Simulation summary

| crystal | symmetry | case | functional | remark | result |
|---|---|---|---|---|---|
| C20H24N2O14Rb2 | P-1 | (010) surface, H-terminated, with 2 H beneath | r2SCAN+rVV10 | - | E_SS − E_V (filled surface states) 0.23 eV; isotropic surface stress f (tensile positive) 0.0 N/m |
| CdLi2S4Si | Pmn2_1 | (120) surface, Li-terminated, with S, Cd, half a plane of S and S beneath | r²SCAN | - | E_SS − E_V (filled surface states) 0.14 eV; isotropic surface stress f (tensile positive) 0.1 N/m |
| H2MgO8Se2 | P2_1/c | (010) surface, terminated by half a plane of O, with Se, O, half a plane of O, O, H, Mg, H, O, 2 O, O, Se, Se, O, 2 O and O beneath | r²SCAN | - | E_SS − E_V (filled surface states) 0.94 eV; isotropic surface stress f (tensile positive) -0.1 N/m |
| AgBiF4 | P4/mmm | (101) surface, ending in F over F and AgBi | r²SCAN | - | E_SS − E_V (filled surface states) 0.17 eV; isotropic surface stress f (tensile positive) 0.8 N/m |
| FMgSbSr | P4/nmm | (101) surface, Sr-terminated, with MgF beneath | r²SCAN | - | E_SS − E_V (filled surface states) 0.34 eV; isotropic surface stress f (tensile positive) 0.1 N/m |
| Ba3Sn2 | P4_32_12 | (102) surface, Ba-terminated, with Ba and 2 Ba beneath | r²SCAN | - | E_SS − E_V (filled surface states) 0.14 eV; surface LUMO depth below the bulk conduction band minimum 0.28 eV; isotropic surface stress f (tensile positive) 0.6 N/m |
| Ca2GaScTe5 | Cmc2_1 | (010) surface, Te-terminated, with Te beneath | r2SCAN+rVV10 | - | E_SS − E_V (filled surface states) 0.54 eV; isotropic surface stress f (tensile positive) 0.0 N/m |
| FeNi2O12P3Sr | Imma | (110) surface, terminated by half a plane of Fe, with O beneath | r2SCAN+U | - | E_SS − E_V (filled surface states) 0.17 eV; surface LUMO depth below the bulk conduction band minimum 1.59 eV; isotropic surface stress f (tensile positive) 0.5 N/m |
| Al2GeO5 | Cmcm | (110) surface, terminated by 2 O, with O beneath | r²SCAN | - | E_SS − E_V (filled surface states) 0.28 eV; surface LUMO depth below the bulk conduction band minimum 0.33 eV; isotropic surface stress f (tensile positive) 2.1 N/m |
| beta-B4Gd2O9 | - | (010) surface, O-terminated, with Gd beneath | r²SCAN | - | E_SS − E_V (filled surface states) 0.40 eV; isotropic surface stress f (tensile positive) 1.0 N/m |
| scheelite-type calcium tungstate | - | (101) surface, O-terminated, with O, W and O beneath | r²SCAN | - | E_SS − E_V (filled surface states) 0.81 eV; isotropic surface stress f (tensile positive) 1.0 N/m |
| AgCaF3 | Pnma | (100) surface, terminated by 2 F, with AgF beneath | r²SCAN | - | E_SS − E_V (filled surface states) 0.18 eV; isotropic surface stress f (tensile positive) 0.6 N/m |
| AuKS5 | Ibam | (010) surface, S-terminated, with 2 S and AuS2 beneath | r²SCAN | - | E_SS − E_V (filled surface states) 0.13 eV; isotropic surface stress f (tensile positive) 0.1 N/m |
| cubic LAO | Pm-3m | (110) surface, terminated by half a plane of O, with LaAlO beneath | r²SCAN | - | E_SS − E_V (filled surface states) 0.19 eV; isotropic surface stress f (tensile positive) 0.9 N/m |
| barium molybdate | I4_1/amd | (100) surface, O-terminated, with BaMoO2 beneath | r²SCAN | - | E_SS − E_V (filled surface states) 0.27 eV; isotropic surface stress f (tensile positive) 0.4 N/m |
| calcium cyanamide | R-3m | (11-20) surface, CaCN2-terminated, with CaCN2 beneath | r²SCAN | - | E_SS − E_V (filled surface states) 0.21 eV; surface LUMO depth below the bulk conduction band minimum 0.36 eV; isotropic surface stress f (tensile positive) -0.3 N/m |
| Hf2(AsO4)2(SO4) | Cc | (010) surface, ending in half a plane of Hf over O, 3 O, 2 O, 2 O, AsS, 3 O and O | r²SCAN | - | E_SS − E_V (filled surface states) 1.09 eV; surface LUMO depth below the bulk conduction band minimum 1.14 eV; isotropic surface stress f (tensile positive) 0.2 N/m |
| Fe2P2O7 | P-1 | (010) surface, ending in 2 O over Fe | r2SCAN+U | - | E_SS − E_V (filled surface states) 0.11 eV; surface LUMO depth below the bulk conduction band minimum 0.66 eV; isotropic surface stress f (tensile positive) 3.1 N/m |
| pyrochlore yttrium dititanate | - | (100) surface, terminated by half a plane of Y2Ti2, with O beneath | r²SCAN | - | E_SS − E_V (filled surface states) 0.42 eV; isotropic surface stress f (tensile positive) -1.3 N/m |
| yttrium oxytungstate | P2/c | (013) surface, terminated by half a plane of O, with O beneath | r²SCAN | - | E_SS − E_V (filled surface states) 0.48 eV; isotropic surface stress f (tensile positive) 2.1 N/m |
| alpha-tellurium dioxide | - | (101) surface, Te-terminated, with O beneath | r²SCAN | - | E_SS − E_V (filled surface states) 0.17 eV; surface LUMO depth below the bulk conduction band minimum 0.17 eV; isotropic surface stress f (tensile positive) 0.7 N/m |
| Ca2O16Zr7 | R-3 | (01-12) surface, O-terminated, with O, O, Zr and Ca beneath | r²SCAN | - | E_SS − E_V (filled surface states) 0.59 eV; isotropic surface stress f (tensile positive) 1.4 N/m |
| Bi2Ga4O9 | Pbam | (100) surface, Bi-terminated, with GaO beneath | r²SCAN | - | E_SS − E_V (filled surface states) 0.58 eV; isotropic surface stress f (tensile positive) -0.3 N/m |
| åkermanite (dicalcium magnesium disilicate) | - | (100) surface, O-terminated, with Ca beneath | r²SCAN | - | E_SS − E_V (filled surface states) 1.16 eV; surface LUMO depth below the bulk conduction band minimum 0.12 eV; isotropic surface stress f (tensile positive) 0.8 N/m |
| tetragonal ErLiO2 | - | (103) surface, Li-terminated, with O and O beneath | r²SCAN | 4f levels left out | E_SS − E_V (filled surface states) 0.26 eV; surface LUMO depth below the bulk conduction band minimum 1.16 eV; isotropic surface stress f (tensile positive) 0.4 N/m |
| F22Sr5Zr3 | P2_12_12 | (010) surface, terminated by F (out of 4 F), with SrZrF, 3 F (out of 4 F), 5 F, F, Sr3Zr, F, 5 F, 4 F, SrZrF, SrZrF, 4 F and 5 F beneath | r²SCAN | - | E_SS − E_V (filled surface states) 0.22 eV; isotropic surface stress f (tensile positive) 0.3 N/m |
| α-gallium arsenate | - | (01-12) surface, O-terminated, with O beneath | r²SCAN | - | E_SS − E_V (filled surface states) 0.41 eV; isotropic surface stress f (tensile positive) -0.4 N/m |
| O5TaV | P4/n | (101) surface, O-terminated, with half a plane of O and O beneath | r²SCAN | - | E_SS − E_V (filled surface states) 0.14 eV; isotropic surface stress f (tensile positive) 1.3 N/m |
| BiCaO5V | Pbca | (001) surface, O-terminated, with O beneath | r²SCAN | - | E_SS − E_V (filled surface states) 0.29 eV; isotropic surface stress f (tensile positive) 0.1 N/m |
| K2NiF4-type Ba2O4Zr | - | (110) surface, terminated by half a plane of O, with Ba2ZrO2 beneath | r²SCAN | - | E_SS − E_V (filled surface states) 0.16 eV; isotropic surface stress f (tensile positive) 0.4 N/m |
| alpha-vanadium(IV) oxide sulfate | - | (001) surface, O-terminated, with 4 O beneath | r2SCAN+U+rVV10 | - | E_SS − E_V (filled surface states) 0.33 eV; isotropic surface stress f (tensile positive) 0.3 N/m |
| TcP3 | Pnma | (100) surface, ending in P over Tc | r²SCAN | - | E_SS − E_V (filled surface states) 0.11 eV; isotropic surface stress f (tensile positive) 1.1 N/m |